First-principles data

At the DFT-PBEsol level, the (111) surface plane of L12 LiAl$_{3}$ (d$_{slab}$ = 9.3 Å) shows a surface energy γ of 0.89 J/m^2.
According to DFT-PBE, the (100) surface plane of antiferrodistortive strontium titanate (d$_{slab}$ = 8.2 Å) (remark: doubtful: it includes the strain energy of another functional's geometry) has a surface energy γ of 1.03 J/m^2.
According to DFT-PBEsol, the (11-20) surface plane of InBAs$_{2}$ in R3m (d$_{slab}$ = 3.8 Å) has a surface energy γ of 0.24 J/m^2.
According to PBE+D3(BJ), the (110) surface plane of orthorhombic tridymite (silica) in C222$_{1}$ (d$_{slab}$ = 13.2 Å) (remark: doubtful: it includes the strain energy of another functional's geometry) has a surface energy γ of 1.80 J/m^2. Experimentally, SiO2 (phase not stated) has a mean surface energy of 0.287 J/m² (surface free energy in vacuo).
According to r2SCAN+SOC, the (0001) surface of PaPt3 in P63/mmc (5.0 Å film) (remark: doubtful: it includes the strain energy of another functional's geometry) has a surface energy γ of 1.44 J/m^2.
According to PET-MAD-S 1.6 (machine-learned potential), the (11-20) surface of In5PAs4 in R3m (8.6 Å film) has a surface energy γ of 0.59 J/m^2.
At the CHGNet 0.3.0 (machine-learned potential) level, the (111) surface of L12 Fe3Ni in Pm-3m (8.3 Å film) shows a surface energy γ of 1.07 J/m^2.
At the PET-OMAD-S+D3(BJ) (machine-learned potential) level, the (100) surface of In3PAsSb in Imm2 (8.9 Å film) shows a surface energy γ of 0.74 J/m^2.
At the DFT-PBE level, the (110) surface plane of β-yttrium disilicate (d$_{slab}$ = 16.1 Å) (remark: doubtful: it includes the strain energy of another functional's geometry) shows a surface energy γ of 0.89 J/m^2.
At the DFT-PBE level, the (11-20) surface plane of scandium aluminate in R3c (d$_{slab}$ = 7.6 Å) (remark: doubtful: it includes the strain energy of another functional's geometry) shows a surface energy γ of 1.51 J/m^2.
According to PET-OMat-S+D3(BJ) (machine-learned potential), the (010) surface plane of CsRbSiBrI$_{5}$ in Imm2 (d$_{slab}$ = 7.9 Å) has a surface energy γ of 0.17 J/m^2.
According to DFT (LDA), the (100) surface plane of InGa$_{2}$Sb$_{3}$ in I-4m2 (d$_{slab}$ = 4.4 Å) (remark: doubtful: it includes the strain energy of another functional's geometry) has a surface energy γ of 0.53 J/m^2.
According to DFT-PBE, the (100) surface of GaB2As3 in Imm2 (5.4 Å film) has a surface energy γ of 0.86 J/m^2.
At the WC level, the (100) surface plane of orthorhombic palladium monosilicide (d$_{slab}$ = 8.3 Å) (remark: doubtful: it includes the strain energy of another functional's geometry) shows a surface energy γ of 1.87 J/m^2.
According to DFT-r2SCAN, the (110) surface of rock-salt YBi in Fm-3m (6.6 Å film) has a surface energy γ of 1.10 J/m^2.
At the WC level, the (11-20) surface of CuAl in R-3m (4.1 Å film) (remark: doubtful: it includes the strain energy of another functional's geometry) shows a surface energy γ of 1.63 J/m^2.
According to DFT-PBE, the (0001) surface of trigonal Te in P3121 (5.9 Å film) (remark: doubtful: it includes the strain energy of another functional's geometry) has a surface energy γ of 0.11 J/m^2.
At the rSCAN level, the (11-20) surface of NaBiS2 in R-3m (4.1 Å film) (remark: doubtful: it includes the strain energy of another functional's geometry) shows a surface energy γ of 0.30 J/m^2.
According to PBE+D3(BJ), the (100) surface of BaCdPF in P4/nmm (8.7 Å film) (remark: doubtful: it includes the strain energy of another functional's geometry) has a surface energy γ of 0.85 J/m^2.
At the DFT-r2SCAN level, the (100) surface of CeNi2SiGe in I4mm (8.2 Å film) (remark: doubtful: it includes the strain energy of another functional's geometry) shows a surface energy γ of 1.67 J/m^2.
At the rigid-ion Morse (force field) level, the (100) surface of SnGeO4 in Cmmm (13.1 Å film) shows a surface energy γ of 2.10 J/m^2.
According to DFT (LDA), the (010) surface plane of ordered Zr$_{0.5}$Ti$_{0.5}$Si in P2$_{1}$/m (d$_{slab}$ = 5.6 Å) has a surface energy γ of 2.19 J/m^2.
At the optB88-vdW level, the (110) surface of Nb2SiC in P4/mmm (7.3 Å film) (remark: doubtful: it includes the strain energy of another functional's geometry) shows a surface energy γ of 0.63 J/m^2.
At the DFT (LDA) level, the (10-10) surface plane of CoNi$_{2}$Si$_{6}$ in P-3m1 (d$_{slab}$ = 6.6 Å) (remark: doubtful: it includes the strain energy of another functional's geometry) shows a surface energy γ of 2.01 J/m^2.